When Ti3V2Zn (space group P4/mmm) is calculated with r2SCAN, the largest spin moment within a sphere is 2.12 μB.

We ran r2SCAN on LaY₂MgN (space group P4/mmm) and found that its calculated band gap is 0.00 eV.

When NiCo₃O₈ (space group R3̄m) is calculated with r2SCAN+U+rVV10, the electrons per atom (filled shells, Ni 3d) is 7.9, the band centre from the valence band top (filled shells, Ni 3d) is -3.59 eV, the electrons per atom (filled shells, Co 3d) is 6.9, the band centre from the valence band top (filled shells, Co 3d) is -3.52 eV, the electrons per atom (filled shells, O 2p) is 4.8 and the band centre from the valence band top (filled shells, O 2p) is -3.00 eV.

When Nb₄Ru₅Ir₄ (space group I4/m) is calculated with r2SCAN, the colour CIELAB (L*) is 83, the colour CIELAB (a*) is 1, the colour CIELAB (b*) is 0.00 and the colour CIELAB (C*) is 1.

When Pd₅PtAu₂ (space group Pbam) is calculated with r2SCAN, the electrons per atom (filled shells, Pd 4d) is 9.3, the band centre from the Fermi level (filled shells, Pd 4d) is -2.31 eV, the electrons per atom (filled shells, Pt 5d) is 9.0, the band centre from the Fermi level (filled shells, Pt 5d) is -2.68 eV, the electrons per atom (filled shells, Au 5d) is 9.7 and the band centre from the Fermi level (filled shells, Au 5d) is -3.97 eV.

When RhSiTe₃ (space group R3̄) is calculated with r2SCAN+rVV10, the electrons per atom (filled shells, Rh 4d) is 8.3, the band centre from the valence band top (filled shells, Rh 4d) is -2.52 eV, the electrons per atom (filled shells, Si 3p) is 2.6, the electrons per atom (filled shells, Te 5s) is 1.8, the band centre from the valence band top (filled shells, Te 5s) is -11.34 eV and the electrons per atom (filled shells, Te 5p) is 4.1.

When IrGe (space group P6₃/mmc) is calculated with r2SCAN, the width of hyperbolic range is 0.00 eV and the mean interband ε2 from 800 to 2500 nm is 15.

When Am₃SbTe₂ (space group Immm) is calculated with r2SCAN+rVV10, the energy of formation is -1.50 eV/atom.

We ran r2SCAN on Ni₈As₂P (space group C2/m) and found that its permittivity at 633 nm (ε1) is -4.1 and its permittivity at 633 nm (ε2) is 19.

When eta-Ta₂N₃ (space group Pnma) is calculated with r2SCAN, the reflectance (450 nm) is 37 %, the reflectance (550 nm) is 35 %, the reflectance (633 nm) is 34 % and the reflectance (650 nm) is 35 %.

We ran r2SCAN+rVV10 on La4IrS3 (space group Cmmm) and found that its absorption of a small sphere in water (400 to 700 nm) is 12 μm²/μm³ and its absorption of a small sphere in water (700 to 1350 nm) is 14 μm²/μm³.

When LaCo₃Ni₂ (space group P6/mmm) is calculated with r2SCAN, the mean Bader charge (La) is 1.39 e, the mean Bader charge (Co) is -0.20 e and the mean Bader charge (Ni) is -0.40 e.

When fluoro-tremolite Ca₂Mg₅Si₈O₂₂F₂ is calculated with r2SCAN, the elastic constant (C44) is 79.2 GPa, the elastic constant (C55) is 71.3 GPa, the elastic constant (C66) is 48.9 GPa, the elastic constant (C15) is -14.2 GPa, the elastic constant (C25) is -7.2 GPa and the elastic constant (C35) is -39.1 GPa.

When CaMnAl11 (space group C2/m) is calculated with r2SCAN, the log moment slope with log volume is 2.11 and the hydrostatic bulk modulus is 75.3 GPa.

When Sc₅IrAu₄ (space group P4/mmm) is calculated with r2SCAN, the mean Bader basin volume (Sc) is 10.7 Å³, the mean Bader basin volume (Ir) is 26.1 Å³ and the mean Bader basin volume (Au) is 27.1 Å³.

When RaAm(PO₄)₂ (space group C2/c) is calculated with r2SCAN, the field gradient Vzz (Ra) is -19.6 ×10²¹ V/m², the field gradient's asymmetry (Ra) is 0.63, the field gradient Vzz (P) is -0.95 ×10²¹ V/m² and the field gradient's asymmetry (P) is 0.49.

When barium platinate (BaPtO₃) (space group C2/m) is calculated with r2SCAN, the energy of formation is -1.71 eV/atom.

We ran r2SCAN+U on CuNiMnO₄ (space group Imma) and found that its field gradient Vzz (Cu) is -22.3 ×10²¹ V/m², its field gradient's asymmetry (Cu) is 0.12, its quadrupole coupling size (Cu) is 119 MHz, its highest NQR line (Cu) is 59.4 MHz, its field gradient Vzz (Ni) is 2.72 ×10²¹ V/m² and its field gradient's asymmetry (Ni) is 0.30.

When YNi₃Ga₂ (space group P6/mmm) is calculated with r2SCAN (remark: metallic, and in good metals electrons carry most of the heat), the electronic thermal conductivity by Wiedemann Franz at 300 K is 33 W/(m K), the bulk over shear modulus is 2.15, the longitudinal sound speed is 5.44 km/s, the transverse sound speed is 2.92 km/s, the mean sound speed is 3.26 km/s, the Debye temperature is 396 K and the minimum lattice thermal conductivity is 1.0 W/(m K).

When Pb₃IrO₇ (space group Cmcm) is calculated with r2SCAN, the electron mass (along c) is 0.80 m_e, the electron mass (along b) is 0.83 m_e and the electron mass (along a) is 4.0 m_e.

We ran r2SCAN on Ca₂IrAgN (space group P4/mmm) and found that its electrons per atom (filled shells, Ir 5d) is 7.8, its band centre from the Fermi level (filled shells, Ir 5d) is -3.02 eV, its electrons per atom (filled shells, Ag 4d) is 9.9, its band centre from the Fermi level (filled shells, Ag 4d) is -4.94 eV, its electrons per atom (filled shells, N 2p) is 4.4 and its band centre from the Fermi level (filled shells, N 2p) is -5.30 eV.

When alpha-sodium monouranate is calculated with r2SCAN, the electron density of states mass is 18 m_e, the effective density of conduction states at 300 K is 1.9e+21 per cm³, the distance to the next conduction band is 0.00 eV, the hole mass is 3.6 m_e, the hole density of states mass is 3.7 m_e and the effective density of valence states at 300 K is 1.8e+20 per cm³.

When K₂CaThF₈ (space group I4̄m2) is calculated with r2SCAN, the field gradient Vzz (Ca) is -0.134 ×10²¹ V/m², the field gradient's asymmetry (Ca) is 0.00, the quadrupole coupling size (Ca) is 0.132 MHz, the highest NQR line (Ca) is 0.028 MHz, the field gradient Vzz (Th) is -3.64 ×10²¹ V/m² and the field gradient's asymmetry (Th) is 0.00.

We ran r2SCAN on Ca₂Au₆Si (space group Fm3̄m) and found that its volume is 20.4 Å³/atom.